Computed values

According to r2SCAN, Ti3Ni4Sb4 (I-42m) has a volume of 18 Å³/atom. At the r2SCAN level, SrPdPtGa5 (Imm2) shows a width of hyperbolic range of 0.00 eV and a mean interband ε2 from 800 to 2500 nm of 40. At the r2SCAN level, V4FeGaC2 (P-6m2) shows a density of 6.38 g/cm³. At the r2SCAN level, ScMo3Fe8 (P3m1) shows a shear modulus of 93.5 GPa, a Young's modulus of 238 GPa, a Poisson ratio of 0.27, a density of 8.08 g/cm³, a hydrostatic bulk modulus of 173 GPa and a universal anisotropy index of 0.08. According to r2SCAN, Mo15Se19 (P63/m) has a bulk modulus of 36 GPa. According to r2SCAN, mullite-type PbAlO(BO3) has an electrons per atom (filled shells, Pb 6s) of 1.7, a band centre from the valence band top (filled shells, Pb 6s) of -5.53 eV, an electrons per atom (filled shells, Pb 6p) of 1.0, a band centre from the valence band top (filled shells, Pb 6p) of -2.87 eV, an electrons per atom (filled shells, Al 3p) of 0.7 and a band centre from the valence band top (filled shells, Al 3p) of -4.75 eV. At the r2SCAN level, NbCo2Zn (P4/mmm) shows a theoretical band gap of 0.0 eV. At the r2SCAN level, CePaO4 (R-3m) shows a mean electron effective mass of 4.90 m_e. According to r2SCAN, Zr2Cu2Ga (Immm) has an interband ε2 (0.5 eV) of 68, an interband ε2 (0.75 eV) of 48, an interband ε2 (1 eV) of 36, an interband ε2 (1.25 eV) of 34, an interband ε2 (1.5 eV) of 26 and an interband ε2 (2 eV) of 16. At the r2SCAN shifted to the HSE06 gap level, RbSrCoH6 (F-43m) shows an onset of direct absorption at 10 per μm of 5.89 eV, a direct absorption at 589 nm of 0.00 per μm and an efficiency of an ideal solar cell 0.5 μm thick by direct absorption of 0.0 %. At the r2SCAN level, Ni3Sn2 (R-3m) shows a theoretical band gap of 0.0 eV. According to r2SCAN+rVV10 shifted to the HSE06 gap, Cs2PaNp2S6 (C2/m) has a theoretical onset above band gap of 0.04 eV, an onset of direct absorption at 10 per μm of 2.61 eV, a direct absorption at 589 nm of 4.1 per μm and an efficiency of an ideal solar cell 0.5 μm thick by direct absorption of 22.9 %.